gas-phase reaction Hf(CH3O)3Cp + C6H5OH → Hf(OC6H5)(CH3O)2Cp + CH3OH, second reactant: a molecular model of a phenolic hydroxyl; surface modeled: an oxidised carbon mask, or a resist
functional: PW6B95-D3(BJ)//ωB97X-D3(BJ)
remark: not checked against measurements
ΔH of reaction at 298 K: -11.9 kJ mol⁻¹